DFT results

Compound  Space group  System  Method  Remark  Result
amorphous Ga2O3  -  Ga atom (bonded to 5 O; to 4 O without the defect; 3.98 Å from the defect) at interstitial H (charge -1; as H on metal; nearest metals Ga at 1.6 Å, Ga at 1.8 Å, Ga at 2.8 Å, Ga at 2.8 Å and Ga at 3.0 Å)  r2SCAN  not checked against measurements; a learned potential made the glass; usually not the lowest form at this charge; includes a lasting rearrangement of the glass; without the cell's charged background, about 0.2 eV higher per unit of positive charge; with the core hole its sign may differ  initial-state contribution to the Ga 1s binding energy shift from the average over Ga atoms in the defect-free film 0.02 eV; initial-state chemical shift of the Ga 1s XPS binding energy from the same atom's defect-free value -0.03 eV
the second intermediate in the aqueous oxidation of the Si-C bond of SiF3-CH2SiH3 (a cluster model of SiC or SiCO) by H2O2 with F⁻  -  3 further explicit waters, etchant at 1 mol/L, its parts already together, multistep oxidation; at this point: adduct  ωB97M-V/SMD//B3LYP-D4  -  Si–C(leaving group) Wiberg bond index 0.67; IAO charge on the central Si atom 1.86 e; IAO atomic charge on the departing C atom -1.10 e; bond order (Wiberg) of the new Si–O linkage 0.48
amorphous InGaZnO4 with a surface OH density of 6.9 nm⁻²  -  band of the skeletal bend at Ga bonded to five O (mixed with the bend of OH bonded to Ga and In; Ga-O stretch of O bonded to two Ga and Zn; one mode per cell) at the reacting site after the step O-GaMe2* + H2O → O-GaMe(OH)* + CH4 (earlier: GaMe3 binds at O-H and loses Me as CH4), 1.2 nm² supercell  r2SCAN+rVV10  such values missed their lab check in r2SCAN+rVV10; one small patch, and a learned potential made the glass; the product may have lower forms  harmonic normal-mode frequency 785 cm-1; harmonic frequency with H replaced by D 782 cm-1
zinc-blende SiGe  F-43m  Zn on Si's site, an ordered alloy, charge -1, spin 1/2, about Cs symmetry  PBEsol on HSE06 geometries  probably depends on the cell's size  net unpaired spin on all germanium atoms combined 0.54 electrons; net unpaired spin on all silicon atoms combined 0.40 electrons; net unpaired spin on all zinc atoms combined 0.06 electrons
Rh_Ti defect at a depth of 1.3 Å in Si-terminated C49-TiSi2(021)  -  axes a < c < b  r2SCAN+rVV10 on rescaled rev-vdW-DF2 geometries  the same calculation in rev-vdW-DF2 missed its lab check on pure metals; the real surface would probably be partly covered by its own adatoms  E_f(Rh_Ti) with respect to solid Rh and Ti 1.14 eV; E_segr from a like site at 4.5 Å depth to this site (negative if exothermic) -0.73 eV
the gas-phase abstraction Ga(C2H5)3 + CH3 → Ga(CH3CH)(C2H5)2 + CH4  -  -  ωB97X-D3(BJ)  -  first reactant's reacting C–H bond length 1.11 Å; Mayer bond index for the C-H bond that reacts in the first reactant 0.92; Hirshfeld charge of Ga in the first reactant 0.50 e; partial charge on the reacting carbon atom of the first reactant (Hirshfeld) -0.23 e
bare (111)-oriented rhodium surface  -  ordered monolayer of the amine C10H6F17N (R-NH2 → RNH2*, R = 1H,1H,2H,2H-perfluorodecyl), 2.68 molecules/nm², 1 per cell  BEEF-vdW on rev-vdW-DF2 geometries  not checked against measurements  energy of reaction per attached molecule starting from the unfunctionalised substrate and the gas (negative if downhill) -1.66 eV; surface work function prior to functionalisation 5.36 eV
HfZrO4  Pc  Ti on Hf's site next to Y on Hf's site, polar orthorhombic phase, Hf and Zr in alternate (001) planes, charge 0, spin 1/2, about C1 symmetry, nucleus: Ti with 7 O at 1.87 to 2.35 Å, part of the defect, 2.14 Å from the atom with the most spin  HSE06  transition-metal guests' couplings missed their lab check; a lower, rearranged state exists; the orbital term is left out, and may be large  A_dip(⁴⁷Ti) (A∥ = A_iso + 2A_dip) -0.26 MHz
cubic CoSi  P2_13  bound S–vacancy pair, with the vacancy on the Si site,, sulfur with 7 Co and 6 Si in its coordination shell  PBEsol on rescaled r2SCAN geometries  not checked against measurements; the small cell strains the interstitial, raising its energy  binding energy of interstitial sulfur to the vacancy excluding ZPE (positive for attraction) 7.59 eV; trapping energy of interstitial sulfur at the vacancy (positive if trapping is favourable, including r2SCAN zero-point energy) 7.62 eV
RuO2  P42/mnm  He trapped at a vacancy of Ru, He next to 6 O  r2SCAN  not checked against measurements; run without spin, though r2SCAN would give the crystal moments  binding energy of interstitial helium to the vacancy excluding ZPE (positive for attraction) 1.53 eV; ZPE-corrected binding energy of interstitial helium to the vacancy (positive for attraction) 1.57 eV
Ru in the symmetric tilt Σ3(111)/[1-10] GB of fcc Ir  -  1 solute atom per 0.77 nm²  RPBE  the same calculation in r2SCAN missed its lab check  solute segregation energy to the lowest-energy site from a substitutional site in bulk Ir (negative if bound) -0.03 eV
orthorhombic Si2N2O  Cmc2_1  (010) cleavage, sinoite-type, c < b < a setting, cleaved across a 1.37 Å interplanar gap, both faces N-terminated  PBEsol on rescaled r2SCAN geometries  not checked against measurements  relaxed W_sep (1×1 cell, total for the two surfaces) 4.35 J m⁻²; unrelaxed work of separation (both surfaces combined) 5.89 J m⁻²; peak cohesive stress in unrelaxed cleavage, approximated by the stress at r2SCAN's peak-stress opening 47.9 GPa
solid Ru(C11H17)(C7H5F6) (C11H17 has SMILES CCc1c(C)c(C)[c-](C)c1C, C7H5F6 has SMILES C=C(C=C([CH2-])C(F)(F)F)C(F)(F)F)  -  molecular crystal, space group P21, 2 formula units per primitive cell  rev-vdW-DF2  -  lowest non-acoustic phonon frequency at the Gamma point 11 cm-1
nitrogen on the oxygen site near the interface of a-HfO2 on a-In2O3  -  within non-crystalline In2O3, 5.5 Å from interface no. 1  r2SCAN  one site in one model; shallow levels aren't counted; includes a wider rearrangement of the stack; a more oxidized form may be more stable  stable defect charge from VBM to CBM of amorphous In2O3 5 e
amorphous In-Ga-O with In:Ga = 2:1  -  In atom (bonded to 5 O and 1 H; to 6 O without the defect; 2.33 Å from the defect) at an O vacancy holding one H (charge +1; as H on metal; the missing O was bonded to 4 In; nearest metals In at 2.0 Å, In at 2.3 Å, In at 2.4 Å, In at 2.5 Å and In at 3.3 Å)  r2SCAN  such values missed their lab check, which had only other elements; a learned potential made the glass; includes a lasting rearrangement of the glass  ¹¹⁵In C_Q -282 MHz; electric field gradient asymmetry parameter 0.44
nitrogen on the oxygen site near the interface of a-SiO2 on a-InGaZnO4  -  within non-crystalline InGaZnO4, 1.3 Å from interface no. 1  HSE06  one site in one model; the glass itself may hold the carrier; includes a wider rearrangement of the stack; a lower state of another sort isn't counted; an unsure charge correction; its depth differs with its charge; this method missed its lab check  (+7/+5) charge transition level above the VBM of amorphous InGaZnO4 0.68 eV; (+5/+3) charge transition level above the VBM of amorphous InGaZnO4 1.85 eV
boron phosphide layer on MoSSe (S bottom, Mo middle, Se top) in AbA Ac stacking  -  stacking order: bottom → top, anions: uppercase, in-plane lattices: strained to match  HSE06-D3(BJ) on r2SCAN+rVV10 geometries  not checked against measurements  potential step ΔV (upper minus lower vacuum) 861.8 mV
GaN (10-10) slab with every top Ga bonded to one OH and every top N to one H, after swapping 4.1 OH/nm² for F  -  surface unit cell of 0.99 nm²  r2SCAN+rVV10  -  shift of the vacuum level from the unmodified surface, relative to the potential deep in the slab 1.02 eV
ZnO  -  Cu substituting for Zn next to Si substituting for Zn, charge +1, C1 symmetry, local vibrational mode: the 4th highest of 6, mostly of atoms other than the defect's Si  r2SCAN  its lab check passed, but had no case like this  ²⁸Si→³⁰Si isotope shift of the harmonic frequency for the defect's Si atom -1.1 cm-1
h-BN  P63/mmc  N on B's site next to a vacancy of B, at the measured lattice, charge +2, C2v symmetry, atom: one of the defect's two N, with 2 N as neighbours  r2SCAN  the defect's name may not fit its relaxed structure  on-site IFC along the stiffest principal axis (rest of the lattice fixed) 48.9 eV/Å²; intermediate principal value of the onsite force-constant tensor Φ_ii (all other atoms clamped) 34.5 eV/Å²; on-site IFC (softest axis, other atoms fixed) 5.29 eV/Å²
amorphous In-Zn-O with In:Zn = 5:1  -  O atom (bonded to 3 In and 1 Zn; 2.61 Å from the defect) at an O vacancy (charge +2; the missing O was bonded to 2 In and 1 Zn; nearest metals Zn at 2.1 Å, In at 2.5 Å, In at 2.5 Å, Zn at 2.6 Å and In at 3.4 Å)  r2SCAN  such values missed their lab check; a learned potential made the glass  ¹⁷O quadrupolar coupling constant C_Q 1.89 MHz; electric field gradient asymmetry parameter 0.40
amorphous In-Ga-Zn-O (In:Ga:Zn = 3:1:1)  -  O atom (bonded to 2 In and 1 Zn; 2.88 Å from the defect) at interstitial H (charge -1; as H on metal; nearest metals Zn at 1.6 Å, In at 1.9 Å, In at 2.3 Å, Zn at 3.0 Å and Zn at 3.5 Å)  r2SCAN  not checked against measurements; a learned potential made the glass; usually not the lowest form at this charge; without the cell's charged background, about 0.2 eV higher per unit of positive charge; with the core hole its sign may differ  initial-state contribution to the O 1s binding energy shift from the average over O atoms in the defect-free film -0.30 eV; initial-state chemical shift of the O 1s XPS binding energy from the same atom's defect-free value -0.18 eV
O vacancy holding one H in amorphous In-Ga oxide (In:Ga = 1:1)  -  mean of the values at the individual sites  HISS + transition-state theory with r2SCAN prefactors  a learned potential made the glass; not checked against measurements; in r2SCAN it would probably ionise first at some sites; leaves out hops that are too fast for the theory, which lowers the mean  log10 hopping rate [s⁻¹], easiest (lowest-E_a) H hop among metals, charge +1, 400 °C 0.4
W  Im-3m  ordered alloy with Si substituting for 1 of 16 W atoms, uncharged W15Si ordered cell, symmetry Pm-3m, pulled along [100] under uniaxial stress  r2SCAN  -  transverse strain along [010] at 1% tensile strain -0.3 %; transverse strain along [010] at 2.5% tensile strain -0.7 %; transverse strain along [010] at 5% tensile strain -1.4 %; transverse strain along [010] at 7.5% tensile strain -2.2 %; transverse strain along [010] at 10% tensile strain -3.0 %; transverse strain along [010] at 12.5% tensile strain -3.9 %